[r2SCAN] monoclinic HfO2, O vacancy, charge 0, on the O site with 4 Hf at 2.14 to 2.25 Å (remark: the vacancy's electrons may be shared out unevenly): Bader charge of Hf (one atom 2.1 Å from the defect's centre, the lower in value of 2 sorts there) = 2.03 e, Bader charge of Hf (one atom 2.1 Å from the defect's centre, the higher in value of 2 sorts there) = 2.38 e, Bader charge of Hf (one atom 2.2 Å from the defect's centre, the lower in value of 2 sorts there) = 2.43 e, Bader charge of Hf (one atom 2.2 Å from the defect's centre, the higher in value of 2 sorts there) = 2.49 e, Bader charge of O (one atom 2.5 Å from the defect's centre, the lower in value of 2 sorts there) = -1.37 e, Bader charge of O (one atom 2.5 Å from the defect's centre, the higher in value of 2 sorts there) = -1.31 e
[r2SCAN on r2SCAN+rVV10 geometries] α-cristobalite SiO2(101) surface with 4.9 single silanol groups per nm², Hf atom (in C2H7HfO2S; bonded to 2 O and S, and to 2 O of the surface) of the adsorbed product of the step O-Hf(OMe)3* + H2S → O-Hf(OMe)2(SH)* + MeOH (earlier: Hf(OMe)4 monomer binds at O-H and loses OMe as MeOH), coverage 0.61 per nm² (remark: the product may have lower forms): Bader charge of Hf (ground state) = 2.51 e, Bader charge of Hf (with the core hole, counting its charge) = 2.60 e, adsorbate's gain of Bader electrons with the core hole (which overstates the charge transfer) = 0.26